compound & symmetry & case & theory & result \\
\hline
MnFe$_{4}$Pt$_{3}$Ni$_{2}$ & No. 12 & substitutional Cu on the Ni site (Cu$_{\mathrm{Ni}}$), site fraction 1/6 & r2SCAN meta-GGA & N(E) within ~0.4 eV of E$_{F}$ 0.595 states/eV per atom; spin polarization near the Fermi level -54.83 %; total spin magnetic moment of the cell 55.59 μ_B; largest on-site spin moment 3.813 μ_B \\
Cr$_{5}$B$_{2}$P & No. 69 & - & MS-PBEl & N(E) within ~0.4 eV of E$_{F}$ 0.911 states/eV per atom \\